Task: estimate the PBE result for CoSnO3 in No. 148 (remark: not the ground state).
Answer: average volume per atom 11.9 Å3/atom

Task: estimate the EAM (force field) result for AgAu2 in No. 63 ((001) plane strained biaxially by -0.5%).
Answer: average volume per atom 16.8 Å3/atom